DFT results

| Compound | Symmetry | System | Functional | Remark | Result |
|---|---|---|---|---|---|
| ZrTiPd | P4/mmm | - | DFT-r2SCAN | - | electronic DOS in a window of about ±0.2 eV centered on the Fermi energy 0.687 states/eV per atom; directionally averaged bare plasma frequency 3.819 eV; Drude ħω_p (ab-plane component) 4.088 eV; ω_p ∥ c 3.216 eV; product of resistivity and electron mean free path, averaged over directions 14.05 10⁻¹⁶ Ω m²; ρλ figure of merit for basal-plane transport 12.26 10⁻¹⁶ Ω m² |
| fluorite-type PtAl₂ | Fm3̄m | +3.38% shear strain between [001] and [110] | mBEEF | - | electronic DOS in a window of about ±0.2 eV centered on the Fermi energy 0.377 states/eV per atom; average band velocity magnitude at E_F 10.24 10⁵ m/s; energy relative to the unstrained structure 3.388 meV atom⁻¹; shear stress 1.803 GPa |
| Ge₃Sn | R3̄m | - | DFT-PBEsol | - | electronic DOS in a window of about ±0.2 eV centered on the Fermi energy 0.058 states/eV per atom |
| TiCoCuIn | F4̄3m | - | DFT-PBEsol | - | electronic DOS in a window of about ±0.2 eV centered on the Fermi energy 0.962 states/eV per atom; average band velocity magnitude at E_F 2.360 10⁵ m/s; modulus of rigidity (Hill average) 43.02 GPa; Young's modulus E in the Hill approximation 118.4 GPa; C11 197.3 GPa; C12 140.2 GPa |
| PbTe₂ | I4/mcm | +4.5% shear strain between [110] and [001] | r²SCAN+rVV10 | - | electronic DOS in a window of about ±0.2 eV centered on the Fermi energy 0.062 states/eV per atom |
| PdCu₄Sb | F4̄3m | - | r²SCAN+rVV10 | - | electronic DOS in a window of about ±0.2 eV centered on the Fermi energy 0.383 states/eV per atom |
| HfAu | P4/mmm | - | AM05 | - | electronic DOS in a window of about ±0.2 eV centered on the Fermi energy 0.986 states/eV per atom; average band velocity magnitude at E_F 5.548 10⁵ m/s; directionally averaged bare plasma frequency 7.160 eV; Drude ħω_p (ab-plane component) 7.578 eV; ω_p ∥ c 6.239 eV; product of resistivity and electron mean free path, averaged over directions 6.236 10⁻¹⁶ Ω m² |
| Ir₂Si | Fm3̄m | - | HSEsol | - | electronic DOS in a window of about ±0.2 eV centered on the Fermi energy 0.595 states/eV per atom; average band velocity magnitude at E_F 8.295 10⁵ m/s; modulus of rigidity (Hill average) 53.15 GPa; Young's modulus E in the Hill approximation 150.5 GPa; Poisson's ratio (Voigt–Reuss–Hill average) 0.415; speed of sound (longitudinal, polycrystalline) 4.802 km s⁻¹ |
| ZrTi₂Se₆ | R3̄ | - | r²SCAN+D3(BJ) | - | electronic DOS in a window of about ±0.2 eV centered on the Fermi energy 0.120 states/eV per atom |
| InGaNSb | Pmn21 | - | HISS | - | electronic DOS in a window of about ±0.2 eV centered on the Fermi energy 0.080 states/eV per atom |
| TaB₄ | P6₃/mmc | - | LDA (VWN) | - | electronic DOS in a window of about ±0.2 eV centered on the Fermi energy 0.267 states/eV per atom |
| BaSrPd2Ga2 | P-3m1 | - | DFT-r2SCAN | - | electronic DOS in a window of about ±0.2 eV centered on the Fermi energy 0.641 states/eV per atom; directionally averaged bare plasma frequency 4.430 eV; Drude ħω_p (ab-plane component) 5.078 eV; product of resistivity and electron mean free path, averaged over directions 15.67 10⁻¹⁶ Ω m²; ρλ figure of merit for basal-plane transport 12.57 10⁻¹⁶ Ω m²; ρλ product along [001] 30.89 10⁻¹⁶ Ω m² |
| In₂Mg | I4/mcm | - | r²SCAN+D3(BJ)-ATM | - | electronic DOS in a window of about ±0.2 eV centered on the Fermi energy 0.392 states/eV per atom |
| Zr2AuAg | Cmmm | on the lattice of Zr2AuZn | DFT (LDA) | - | electronic DOS in a window of about ±0.2 eV centered on the Fermi energy 0.991 states/eV per atom; average band velocity magnitude at E_F 5.038 10⁵ m/s |
| Ir2Cu2Pd | R-3m | - | r²SCAN+SOC | - | electronic DOS in a window of about ±0.2 eV centered on the Fermi energy 0.740 states/eV per atom |
| SrCaIr₄Ge₄ | Cmmm | - | DFT (LDA) | - | electronic DOS in a window of about ±0.2 eV centered on the Fermi energy 0.275 states/eV per atom |
| As4Te3 | R-3m | - | DFT-PBEsol | - | electronic DOS in a window of about ±0.2 eV centered on the Fermi energy 0.090 states/eV per atom |
| WNb | Fd3̄m | on the lattice of TaNb | DFT-r2SCAN | - | electronic DOS in a window of about ±0.2 eV centered on the Fermi energy 0.795 states/eV per atom; average band velocity magnitude at E_F 6.111 10⁵ m/s; directionally averaged bare plasma frequency 7.368 eV; product of resistivity and electron mean free path, averaged over directions 6.834 10⁻¹⁶ Ω m² |
| Ti₃Pt₂PdCu₂Al | Amm2 | - | DFT-HSE06 | - | electronic DOS in a window of about ±0.2 eV centered on the Fermi energy 0.615 states/eV per atom |
| Mn₂Sn | P4/nmm | - | DFT-PBEsol | doubtful | electronic DOS in a window of about ±0.2 eV centered on the Fermi energy 0.930 states/eV per atom; spin polarisation near the Fermi level 40.25 %; highest spin magnetic moment among all atomic sites 2.632 μB |
| NaBe₄Sb₃ | R3̄m | - | DFT-r2SCAN | - | electronic DOS in a window of about ±0.2 eV centered on the Fermi energy 0.083 states/eV per atom |
| GeVTe₃ | R3̄ | on the lattice of GeCrTe3 | r²SCAN+rVV10 | - | electronic DOS in a window of about ±0.2 eV centered on the Fermi energy 0.230 states/eV per atom; spin polarisation near the Fermi level 94.13 %; highest spin magnetic moment among all atomic sites 2.085 μB |
| Ta₂NbIn | P4/mmm | on the lattice of Zr2NbIn | WC | - | electronic DOS in a window of about ±0.2 eV centered on the Fermi energy 0.571 states/eV per atom |
| ZrMoC₂ | P6₃/mmc | - | DFT-PBEsol | - | electronic DOS in a window of about ±0.2 eV centered on the Fermi energy 0.037 states/eV per atom |